Simulation summary

(110) In<sub>4</sub>HgTe<sub>3</sub> surface (P2/c), 11.1 Å film by DFT-PBEsol → surface energy 0.33 J/m²
(001) TiSiGe surface (P2/c), 8.4 Å film by DFT (LDA) (remark: doubtful: it includes the strain energy of another functional's geometry) → surface energy 2.04 J/m²
MnGaAl (P4<sub>2</sub>/mmc) by DFT-r2SCAN → density of states within about 0.4 eV of the Fermi level 0.434 states/eV per atom, spin polarisation near the Fermi level -17.56 %, largest spin moment on one atom 2.366 μB
Rb2ReBr6 (Fm-3m), neutral Re vacancy, 36-atom cell by DFT-HSE06 (remark: not the ground state) → net spin moment of the cell 11 μB, largest spin moment on one atom 1.863 μB
Ge5Si3C2 (Imm2), (010) surface, 7.3 Å film by DFT-PBEsol → surface energy 0.91 J/m²
Ag2Cu5 (R-3m), (10-11) surface, 11.5 Å film by r2SCAN+SOC (remark: doubtful: it includes the strain energy of another functional's geometry) → surface energy 1.12 J/m²
Ca<sub>5</sub>Pd<sub>4</sub>Au (P4/mmm) by BEEF-vdW → density of states within about 0.4 eV of the Fermi level 0.371 states/eV per atom
Ti10Sn7 (P-31m), Hf substituting for Ti (14-fold site), 1 in 20 by DFT-PBEsol → substitution energy 0.07 eV
Cr<sub>2</sub>Co (I4/mmm) by DFT-PBEsol (remark: without LO-TO splitting) → highest zone-center phonon frequency 348 cm⁻¹
Ba<sub>2</sub>Bi<sub>2</sub>NiTe<sub>2</sub>O<sub>12</sub> (R-3) by SevenNet-l3i5 (machine-learned potential) → volume 14.2 Å³ per atom
In<sub>4</sub>HgSe<sub>3</sub> (Pmn2<sub>1</sub>), neutral point defect V<sub>In</sub> (site 1 of 3), 32-atom cell, from the pure elements by DFT-PBEsol → formation energy 0.43 eV
Ti2CoNi2Si4 (P3m1), (11-20) surface, 5.8 Å film by DFT-r2SCAN → work function 4.42 eV
(001) NiFe<sub>2</sub>Se<sub>4</sub> surface (C2/m), 10.4 Å film by DFT-PBEsol → work function 4.93 eV
Sr<sub>2</sub>LaCoMnO<sub>7</sub> (I4mm), point defect N<sub>O</sub> (next to 1 Co and 1 Mn), 1 in 28 by DFT-PBEsol → substitution energy 3.89 eV
Ca<sub>2</sub>Pd<sub>3</sub>AuSi<sub>4</sub> (P-4m2), neutral point defect V<sub>Pd</sub> (site 3 of 3), 40-atom cell, from the pure elements by DFT-HSE06 (remark: doubtful: it includes the strain energy of another functional's geometry) → formation energy 2.09 eV
(101) RhCo<sub>2</sub>Ni<sub>2</sub>Al<sub>5</sub> surface (P4/mmm), 8.4 Å film by DFT-r2SCAN (remark: doubtful) → work function 4.23 eV
BaSrZnAl (R3m), point defect K<sub>Sr</sub>, 1 in 7 by optB88-vdW → density of states within about 0.4 eV of the Fermi level 0.971 states/eV per atom
(010) HfTi<sub>2</sub>Sb surface (Cmcm), 10.0 Å film by DFT-PBEsol → computed band gap 0.00 eV
Sc<sub>5</sub>SiS<sub>5</sub> (C2/m) by DFT-r2SCAN → density 3.143 g/cm³, mean distance to the nearest neighbour 2.598 Å, lattice constant a 11.78 Å, lattice constant b 5.255 Å, lattice constant c 7.434 Å, β of the conventional cell 108.4 °
Cu<sub>3</sub>BiO<sub>4</sub> (Pm-3n), point defect Cl<sub>O</sub>, 1 in 16 by SOGGA11 (remark: doubtful: it includes the strain energy of another functional's geometry) → substitution energy 1.58 eV
(0001) CoNi<sub>2</sub>Al<sub>4</sub> surface (R-3m), 6.5 Å film by HISS → computed band gap 0.00 eV
RhTeBr (C2/m), sheet, 3 layers by r2SCAN+D3(BJ)-ATM → mean electron effective mass 0.35 electron masses
TiS3 (P21/m), Cr substituting for S (site 3 of 3), 1 in 24 by rVV10 → net spin moment of the cell 4 μB, largest spin moment on one atom 2.838 μB
ZrNbGe<sub>2</sub>Sb<sub>2</sub> (P4mm), neutral point defect Nb<sub>Zr</sub>, 24-atom cell by optB88-vdW → density of states within about 0.4 eV of the Fermi level 0.317 states/eV per atom
Ca<sub>2</sub>La<sub>2</sub>Ru (P4/mmm), neutral point defect V<sub>Ca</sub> (12-fold site), 30-atom cell by DFT-r2SCAN → mean outward shift of the defect site's first shell of neighbours -0.023 Å, largest shift of a host atom 0.170 Å
(001) rock-salt thorium monocarbide surface (Fm-3m), 5.3 Å film by DFT-r2SCAN → density of states within about 0.2 eV of the Fermi level 0.230 states/eV per atom
Cs2ScAgF6 (Fm-3m) by DFT-r2SCAN → lattice constant a 8.973 Å
Ra<sub>2</sub>FeTaO<sub>6</sub> (Fm-3m), neutral point defect V<sub>Fe</sub>, 40-atom cell, from the pure elements by DFT-PBEsol (remark: not the ground state) → formation energy 5.68 eV
BiTe2 (C2/m), sheet, 3 layers by r2SCAN+D3(BJ) → mean distance to the nearest neighbour 2.851 Å, height between the outermost atoms 14.03 Å, mean spacing of the layers 5.231 Å
D019 Fe3Ge (P63/mmc), Co substituting for Ge, 1 in 6 by DFT-r2SCAN → density of states within about 0.4 eV of the Fermi level 0.658 states/eV per atom, spin polarisation near the Fermi level -41.67 %, net spin moment of the cell 44.92 μB, largest spin moment on one atom 2.507 μB
Ca<sub>6</sub>Ag<sub>16</sub>N (Im-3m), point defect Zr<sub>Ca</sub>, 1 in 12 by DFT-HSE06 → substitution energy 0.76 eV
IrInO4 (I41md), neutral Ir vacancy, 24-atom cell by vdW-DF-cx → density of states within about 0.4 eV of the Fermi level 0.556 states/eV per atom